DFT results

Formula; Symmetry; Case; Theory; Remark; Result
monoclinic HfO2; P21/c; Cd on Hf's site, net spin 1 μB at charge +1 and 0 μB at charge 0; HISS; the same atoms are lower as another defect; "mass-weighted displacement ΔQ between the charge states (+1/0) 3.36 amu^½ Å; largest displacement of an atom between the charge states (+1/0) 0.17 Å"
Si-I; -; Y_i center, net magnetization 2 μB (q = +1), 3 μB (q = 0); DD-r²SCAN; the spin is unsure; "mass-weighted displacement ΔQ between the charge states (+1/0) 0.80 amu^½ Å; largest displacement of an atom between the charge states (+1/0) 0.05 Å"
α-quartz SiO2; P3221; vacancy of O next to a vacancy of Si, net spin 1 μB at charge -1 and 0 μB at charge -2; hybrid DFT (HSE06); it has rearranged away from the named sites; "mass-weighted displacement ΔQ between the charge states (-1/-2) 2.52 amu^½ Å; largest displacement of an atom between the charge states (-1/-2) 0.32 Å"
wurtzite GaN; P63mc, No. 186; Au_Ga center, net magnetization 3 μB (q = +1), 2 μB (q = 0); DD-r²SCAN; -; "mass-weighted displacement ΔQ between the charge states (+1/0) 2.79 amu^½ Å; largest displacement of an atom between the charge states (+1/0) 0.17 Å"